First-principles data

HSE06 on r²SCAN geometries run on amorphous InGaZnO4 (cooled at 270 K/ps), O atom (bonded to 1 In, 1 Ga and 1 Zn; 2.73 Å from the defect) at an O vacancy holding one H (charge -1; as H on metal; the missing O was bonded to 1 In, 1 Ga and 2 Zn; nearest metals Zn at 1.8 Å, In at 2.0 Å, Ga at 2.2 Å, Zn at 2.3 Å and In at 3.4 Å) (remark: such values missed their lab check; a learned potential made the glass; it may ionize in a larger cell; metals trap two of the electrons, and in HSE06 such forms are almost never as stable as charge +1; includes a lasting rearrangement of the glass) finished: ¹⁷O C_Q = 5.79 MHz